Calculated properties

crystal & symmetry & case & theory & remark & result \\
\hline
interstitial oxygen near the interface between amorphous Al$_{2}$O$_{3}$ and the underlying amorphous In$_{3}$GaZn$_{2}$O$_{8}$ & - & 3.6 Å into the amorphous Al2O3 from interface 1, bonded to 1 Al + 1 In + 1 O at charge +1, bonded to 3 Al at charge -2 & HSE06 & one site in one model; the glass itself may hold the carrier; its depth differs with its charge; this method missed its lab check & +1/0 CTL referenced to the VBM of amorphous In$_{3}$GaZn$_{2}$O$_{8}$ 0.82 eV; thermodynamic transition level (+1/0), energy below the conduction band minimum of amorphous In$_{3}$GaZn$_{2}$O$_{8}$ 1.44 eV; +1/0 CTL referenced to the VBM of amorphous Al$_{2}$O$_{3}$ 0.82 eV; thermodynamic transition level (+1/0), energy below the conduction band minimum of amorphous Al$_{2}$O$_{3}$ 4.61 eV \\
AlOs & Pm$\bar{3}$m, no. 221 & suspended (110)-oriented film, 1.91 nm in thickness,, number of atomic layers N = 9 & r2SCAN & - & g(E$_{F}$), electronic density of states per atom at the Fermi level 0.757 states/(eV atom) \\
gaseous InMe(SH) & - & name: methyl(sulfanyl)indium & G0W0@ωB97X-D3(BJ)//ωB97X-D3(BJ) & not checked against measurements & E$_{B}$ of occupied level 13 (numbered from the HOMO, degenerate levels grouped) 24.5 eV; E$_{B}$ of occupied level 14 (numbered from the HOMO, degenerate levels grouped) 24.5 eV \\
near-interface V_Mo in a-HfO$_{2}$/1L MoS$_{2}$ & - & 3.0 Å into the 2D MoS$_{2}$ monolayer from interface 1, 6 S nearest neighbours & TASK & one site in one model; shallow levels aren't counted; includes a wider rearrangement of the stack; the carrier is trapped on other atoms nearby & stable charge q (E$_{F}$ at the ML MoS$_{2}$ VBM) 4 e; lowest-energy charge state when the Fermi level is at the conduction band edge of the MoS$_{2}$ monolayer -2 e \\
short-circuited W(110)/wurtzite AlN(0001)/W(110) capacitor & - & 8 cation planes thick, bcc W strained to fit the film, abrupt single-domain model, polarized from bottom to top, with one N vacancy in the layer of cation plane 2 from the bottom, one per 42 Å², neutral cell, planes counted from the interface that the polarization points away from & r2SCAN+rVV10 & not checked against measurements & layer-averaged cation Bader charge (cation layer 1) 2.37 e; layer-averaged cation Bader charge (cation layer 2) 2.08 e; layer-averaged cation Bader charge (cation layer 3) 2.39 e; layer-averaged cation Bader charge (cation layer 4) 2.40 e; layer-averaged cation Bader charge (cation layer 5) 2.39 e; layer-averaged cation Bader charge (cation layer 6) 2.40 e \\
CSi & P6$_{3}$mc, no. 186 & cleavage fracture on (10$\bar{1}$0) planes, wurtzite, cleaved across the 1.77 Å interlayer spacing, mixed Si/C termination on both faces & r2SCAN & on a k-mesh that may miss the band edges & computed band gap at a rigid opening of 1.05 Å 0.82 eV; computed band gap at a rigid opening of 1.4 Å 0.54 eV; computed band gap at a rigid opening of 1.9 Å 0.59 eV; computed band gap at a rigid opening of 2.6 Å 0.71 eV; computed band gap at a rigid opening of 3.6 Å 0.67 eV \\
m-O$_{2}$Zr & - & vanadium incorporated on the Zr sublattice, charge 0, spin 1/2, about C1 symmetry, nucleus: Zr with 7 O at 2.04 to 2.29 Å, 3.15 Å from the atom with the most spin & HSE06 & hardly checked against measurements for such a metal; the isotropic part is numerically unsure by about 3 MHz; the isotropic part lacks core polarization & zirconium-91 principal hyperfine coupling (smallest in magnitude) -13.5 MHz; A(⁹¹Zr) principal value (middle in magnitude) -14.3 MHz; A(⁹¹Zr) principal value (largest in magnitude) -17.1 MHz \\
monoclinic HfO2 & P21/c & Br on O's site, charge -1, on the O site with 3 Hf at 2.04 to 2.14 Å & r2SCAN & - & q$_{Bader}$(O) averaged over 3 atoms 2.9 Å from the defect center -1.34 e; O Bader charge averaged over 2 atoms of the type with the lower signed value among 2 types 3.0 Å from the defect center -1.35 e; net Bader charge of one oxygen atom located 3.0 Å from the center of the defect, for the higher-valued of 2 kinds of site there -1.30 e; Bader charge of one Hf atom 3.1 Å from the defect center 2.63 e; Bader charge of one O atom 3.2 Å from the defect center -1.31 e; Bader charge of one Hf atom 3.3 Å from the defect center 2.64 e \\